Simulation summary

r²SCAN predicts that orthorhombic CoIr2 (space group Cmcm) has a Vzz(Co) of 3.13 ×10²¹ V/m², an asymmetry parameter of the electric field gradient at Co of 0.50, a magnitude of the Co quadrupole coupling constant of 31.8 MHz and a highest-frequency Co NQR line of 6.63 MHz.

r²SCAN+rVV10 gives monoclinic KSrGeCl5 (space group C2/c) a Vzz(K) of 1.38 ×10²¹ V/m², an asymmetry parameter of the electric field gradient at K of 0.51, a magnitude of the K quadrupole coupling constant of 2.01 MHz, a highest-frequency K NQR line of 1.05 MHz, a Vzz(Sr) of 6.23 ×10²¹ V/m² and an asymmetry parameter of the electric field gradient at Sr of 0.80.

r²SCAN gives orthorhombic CaNi2Ga5 (space group Immm) a Vzz(Ca) of 2.33 ×10²¹ V/m², an asymmetry parameter of the electric field gradient at Ca of 0.06, a magnitude of the Ca quadrupole coupling constant of 2.30 MHz, a highest-frequency Ca NQR line of 0.492 MHz, a Vzz(Ni) of 0.60 ×10²¹ V/m² and an asymmetry parameter of the electric field gradient at Ni of 0.15.

r²SCAN+rVV10 gives RhSeF (space group C2/m) a Vzz(Rh) of -1.31 ×10²¹ V/m², an asymmetry parameter of the electric field gradient at Rh of 0.99, a Vzz(Se) of -12.1 ×10²¹ V/m², an asymmetry parameter of the electric field gradient at Se of 0.62, a Vzz(F) of -5.17 ×10²¹ V/m² and an asymmetry parameter of the electric field gradient at F of 0.51.

r²SCAN+rVV10 predicts that monoclinic C7H11Cl4N2Sb (space group C2/c) has a Vzz(Sb) of -10.1 ×10²¹ V/m², an asymmetry parameter of the electric field gradient at Sb of 0.02, a magnitude of the Sb quadrupole coupling constant of 132 MHz and a highest-frequency Sb NQR line of 39.7 MHz.

r²SCAN+rVV10 gives Tl3PO3S (space group P63) a Vzz(Tl) of -17.5 ×10²¹ V/m², an asymmetry parameter of the electric field gradient at Tl of 0.09, a Vzz(P) of 2.90 ×10²¹ V/m², an asymmetry parameter of the electric field gradient at P of 0.00, a Vzz(O) of 7.26 ×10²¹ V/m² and an asymmetry parameter of the electric field gradient at O of 0.54.

r²SCAN predicts that YSe2 (space group P21/c) has a Vzz(Y) of -3.07 ×10²¹ V/m² and an asymmetry parameter of the electric field gradient at Y of 0.52.

r²SCAN gives TaAuAl (space group I4mm) a Vzz(Ta) of 15.4 ×10²¹ V/m², an asymmetry parameter of the electric field gradient at Ta of 0.00, a magnitude of the Ta quadrupole coupling constant of 1181 MHz, a highest-frequency Ta NQR line of 253 MHz, a Vzz(Al) of -1.00 ×10²¹ V/m² and an asymmetry parameter of the electric field gradient at Al of 0.00.

r²SCAN gives rhombohedral Sc2ZrCu9 (space group R-3m) a Vzz(Sc) of -0.42 ×10²¹ V/m², an asymmetry parameter of the electric field gradient at Sc of 0.00, a magnitude of the Sc quadrupole coupling constant of 2.23 MHz, a highest-frequency Sc NQR line of 0.477 MHz, a Vzz(Zr) of 5.45 ×10²¹ V/m² and an asymmetry parameter of the electric field gradient at Zr of 0.00.

r²SCAN gives orthorhombic Sr3MgGa (space group Cmcm) a Vzz(Mg) of -0.21 ×10²¹ V/m², an asymmetry parameter of the electric field gradient at Mg of 0.05, a magnitude of the Mg quadrupole coupling constant of 1.01 MHz, a highest-frequency Mg NQR line of 0.303 MHz, a Vzz(Ga) of 1.15 ×10²¹ V/m² and an asymmetry parameter of the electric field gradient at Ga of 0.28.

r²SCAN predicts that orthorhombic AgCrHfS4 (space group Imma) has a Vzz(Hf) of -10.0 ×10²¹ V/m², an asymmetry parameter of the electric field gradient at Hf of 0.37, a magnitude of the Hf quadrupole coupling constant of 817 MHz and a highest-frequency Hf NQR line of 173 MHz.

r²SCAN predicts that monoclinic Y2MgRhO6 (space group P21/c) has a Vzz(Y) of -7.29 ×10²¹ V/m², an asymmetry parameter of the electric field gradient at Y of 0.46, a Vzz(Mg) of 0.59 ×10²¹ V/m², an asymmetry parameter of the electric field gradient at Mg of 0.56, a magnitude of the Mg quadrupole coupling constant of 2.82 MHz and a highest-frequency Mg NQR line of 0.801 MHz.

r²SCAN predicts that ZrMnSi (space group Pnma) has a Vzz(Zr) of 2.45 ×10²¹ V/m², an asymmetry parameter of the electric field gradient at Zr of 0.44, a magnitude of the Zr quadrupole coupling constant of 10.4 MHz, a highest-frequency Zr NQR line of 3.01 MHz, a Vzz(Mn) of 1.66 ×10²¹ V/m² and an asymmetry parameter of the electric field gradient at Mn of 0.88.

r²SCAN+rVV10 gives C18H18O (space group P21) a Vzz(O) of -18.1 ×10²¹ V/m², an asymmetry parameter of the electric field gradient at O of 0.29, a magnitude of the O quadrupole coupling constant of 11.2 MHz and a highest-frequency O NQR line of 3.31 MHz.

r²SCAN+rVV10 predicts that CsUZrTe5 (space group Pmma) has a Vzz(Cs) of 0.66 ×10²¹ V/m², an asymmetry parameter of the electric field gradient at Cs of 0.56, a magnitude of the Cs quadrupole coupling constant of 0.054 MHz, a highest-frequency Cs NQR line of 0.011 MHz, a Vzz(Zr) of -5.93 ×10²¹ V/m² and an asymmetry parameter of the electric field gradient at Zr of 0.15.

r²SCAN+U+rVV10 gives monoclinic CuCo2Cl6 (space group C2/c) a Vzz(Cu) of -14.5 ×10²¹ V/m², an asymmetry parameter of the electric field gradient at Cu of 0.06, a magnitude of the Cu quadrupole coupling constant of 77.1 MHz, a highest-frequency Cu NQR line of 38.6 MHz, a Vzz(Co) of 2.55 ×10²¹ V/m² and an asymmetry parameter of the electric field gradient at Co of 0.21.

r²SCAN+rVV10 gives triclinic Tl2HCl3 (space group P-1) a Vzz(H) of 0.99 ×10²¹ V/m², an asymmetry parameter of the electric field gradient at H of 0.03, a magnitude of the H quadrupole coupling constant of 0.068 MHz and a highest-frequency H NQR line of 0.052 MHz.

r²SCAN+U+rVV10 gives triclinic MgNiCo5O12 (space group P1) a Vzz(Mg) of -0.84 ×10²¹ V/m², an asymmetry parameter of the electric field gradient at Mg of 0.12, a magnitude of the Mg quadrupole coupling constant of 4.06 MHz, a highest-frequency Mg NQR line of 1.21 MHz, a Vzz(Ni) of 2.88 ×10²¹ V/m² and an asymmetry parameter of the electric field gradient at Ni of 0.54.

r²SCAN predicts that cubic Pt7Sn (space group Fm-3m) has a Vzz(Sn) of 0.00 ×10²¹ V/m².

r²SCAN predicts that cubic La12Ni6Bi (space group Im-3) has a Vzz(La) of -5.80 ×10²¹ V/m², an asymmetry parameter of the electric field gradient at La of 0.24, a magnitude of the La quadrupole coupling constant of 28.9 MHz, a highest-frequency La NQR line of 6.16 MHz, a Vzz(Ni) of 7.15 ×10²¹ V/m² and an asymmetry parameter of the electric field gradient at Ni of 0.49.

r²SCAN gives tetragonal YScNiRu (space group P4mm) a Vzz(Y) of -0.25 ×10²¹ V/m², an asymmetry parameter of the electric field gradient at Y of 0.00, a Vzz(Sc) of 2.18 ×10²¹ V/m², an asymmetry parameter of the electric field gradient at Sc of 0.00, a magnitude of the Sc quadrupole coupling constant of 11.6 MHz and a highest-frequency Sc NQR line of 2.48 MHz.

r²SCAN+rVV10 gives CsGa3I8 (space group C2/m) a Vzz(Cs) of 6.35 ×10²¹ V/m², an asymmetry parameter of the electric field gradient at Cs of 0.92, a magnitude of the Cs quadrupole coupling constant of 0.526 MHz and a highest-frequency Cs NQR line of 0.103 MHz.

r²SCAN+rVV10 predicts that hexagonal Ca6IrTe2 (space group P-62m) has a Vzz(Te) of -3.01 ×10²¹ V/m² and an asymmetry parameter of the electric field gradient at Te of 0.00.

r²SCAN gives tetragonal Ta5W4Zn (space group P4/mmm) a Vzz(Zn) of -0.01 ×10²¹ V/m².

r²SCAN+rVV10 gives monoclinic Rb2ReBr4F2 (space group C2/m) a Vzz(F) of 10.5 ×10²¹ V/m² and an asymmetry parameter of the electric field gradient at F of 0.04.

r²SCAN+rVV10 gives orthorhombic Ca2GaSbSe5 (space group Cmc21) a Vzz(Ga) of -3.18 ×10²¹ V/m², an asymmetry parameter of the electric field gradient at Ga of 0.46, a magnitude of the Ga quadrupole coupling constant of 13.2 MHz, a highest-frequency Ga NQR line of 6.80 MHz, a Vzz(Sb) of -7.36 ×10²¹ V/m² and an asymmetry parameter of the electric field gradient at Sb of 0.27.

r²SCAN+rVV10 gives Cs2Au2SeS (space group Amm2) a Vzz(Se) of -26.9 ×10²¹ V/m², an asymmetry parameter of the electric field gradient at Se of 0.18, a Vzz(S) of -12.1 ×10²¹ V/m², an asymmetry parameter of the electric field gradient at S of 0.17, a magnitude of the S quadrupole coupling constant of 20.2 MHz and a highest-frequency S NQR line of 10.2 MHz.

r²SCAN gives tetragonal SrY4Zn5 (space group P4/mmm) a Vzz(Sr) of -5.95 ×10²¹ V/m², an asymmetry parameter of the electric field gradient at Sr of 0.00, a magnitude of the Sr quadrupole coupling constant of 43.9 MHz and a highest-frequency Sr NQR line of 7.32 MHz.

r²SCAN gives tetragonal BaPd4SnAs2 (space group P4/mmm) a Vzz(As) of 16.7 ×10²¹ V/m², an asymmetry parameter of the electric field gradient at As of 0.00, a magnitude of the As quadrupole coupling constant of 125 MHz and a highest-frequency As NQR line of 62.6 MHz.

r²SCAN gives LaAu8Zn4 (space group I4/mmm) a Vzz(La) of 2.51 ×10²¹ V/m², an asymmetry parameter of the electric field gradient at La of 0.00, a magnitude of the La quadrupole coupling constant of 12.5 MHz, a highest-frequency La NQR line of 2.68 MHz, a Vzz(Zn) of 2.21 ×10²¹ V/m² and an asymmetry parameter of the electric field gradient at Zn of 0.91.

r²SCAN predicts that cubic AgPd2S4 (space group Fd-3m) has a Vzz(Ag) of 0.00 ×10²¹ V/m², a Vzz(S) of -1.53 ×10²¹ V/m², an asymmetry parameter of the electric field gradient at S of 0.00, a magnitude of the S quadrupole coupling constant of 2.57 MHz and a highest-frequency S NQR line of 1.29 MHz.

r²SCAN+rVV10 gives orthorhombic CsLaCl4 (space group Pnma) a Vzz(Cs) of -6.21 ×10²¹ V/m², an asymmetry parameter of the electric field gradient at Cs of 0.83, a magnitude of the Cs quadrupole coupling constant of 0.515 MHz, a highest-frequency Cs NQR line of 0.102 MHz, a Vzz(La) of 3.63 ×10²¹ V/m² and an asymmetry parameter of the electric field gradient at La of 0.81.